Calculated properties

| formula | symmetry | system | theory | remark | result |
|---|---|---|---|---|---|
| MnP-type NiSi | No. 62 | Ga atom occupying a Si lattice site, site fraction 1/16 | DFT-r2SCAN | - | average bond length at the dopant site (8 nearest neighbors) 2.475 Å; relative change in mean atomic volume 0.704 % |
| cubic CdAuLi₂ | No. 225 | Hg atom occupying an Au lattice site, x_Hg = 12.5% | DFT-r2SCAN | doubtful | average bond length at the dopant site (8 nearest neighbors) 2.780 Å |
| bcc Li | - | substitutional Zr, site fraction 1/54 | DFT-r2SCAN | - | average bond length at the dopant site (8 nearest neighbors) 3.048 Å; relative change in mean atomic volume -0.892 % |
| monoclinic VBi₂AsO₈ | No. 5 | Si atom occupying a Bi lattice site (site 2 of 2), site fraction 1/4 | DFT-PBE | - | average bond length at the dopant site (8 nearest neighbors) 2.397 Å; relative change in mean atomic volume 2.492 % |
| orthorhombic GaAu | No. 62 | Si atom occupying a Ga lattice site, x_Si = 12.5% | DFT-PBE | - | average bond length at the dopant site (8 nearest neighbors) 2.749 Å; relative change in mean atomic volume -0.561 % |